Computed values

We ran MACE-MPA-0 (machine-learned potential) on MnZnCd2In3 in C2/m and found that its mean atomic volume is 23 Å³ per atom.